Simulation summary

orthorhombic Al2InPd9 (space group Immm, #71) by DFT-r2SCAN => average distance d_avg from Al to the 12 nearest atoms 2.758 Å
monoclinic AlC3Cr6Ga2 (space group C2/m, #12) by DFT-PBEsol => average distance d_avg from Al to the 12 nearest atoms 2.750 Å, average distance d_avg from Ga to the 12 nearest atoms 2.748 Å
orthorhombic AlIn2Pd9 (space group Immm, #71) by DFT-r2SCAN => average distance d_avg from Al to the 12 nearest atoms 2.761 Å
orthorhombic Ag2AlTi (space group Cmcm, #63) by DFT-r2SCAN => average distance d_avg from Al to the 12 nearest atoms 2.860 Å
orthorhombic Al3In3Mg2 (space group C222, #21) by DFT-r2SCAN => average distance d_avg from Al to the 12 nearest atoms 3.077 Å